First-principles data

We ran r2SCAN+rVV10 on the (111) tetragonal SmTe2 surface (P4/nmm) (outermost layer Sm, subsurface Te) and found that its outer atoms move out from slab middle (Sm) is -0.44 Å.

When interstitial oxygen (O_i) in monoclinic Au2Se4O11 (C2/c) is calculated with r2SCAN with HSE06 band edges, the transition level above valence band (+1/0) is 0.49 eV, the transition level below conduction band (+1/0) is 2.49 eV, the transition level above valence band (0/-2) is 2.92 eV and the transition level below conduction band (0/-2) is 0.06 eV.